DFT results

Compound  Symmetry  System  Method  Remark  Result
Ag3Gd3Si2Ge  P-62m, no. 189  -  PBEsol  -  DOS near EF (about ±0.4 eV) 0.314 states/eV per atom; spin polarization ratio near the Fermi energy -24.94 %; largest single-site spin moment (m_max) 6.997 μ_B; energy of mixing ΔE_mix (reference states: GdAgSi and GdAgGe, both in space group P-62m) 2.147 meV per atom
Ag2BaSiSTe3  P1, no. 1  oxygen-for-sulfur substitution, 1 in 4  PBEsol+D3(BJ)  doubtful: it includes the strain energy of another functional's geometry  substitution energy -1.72 eV
FeLaGe3  I4mm, no. 107  (100) slab, 4.3 Å film  PBEsol  -  workfunction 4.05 eV
AlCu2Ni3  P-3m1, no. 164  (0001) slab, 18.5 Å film  PBEsol  -  workfunction 5.00 eV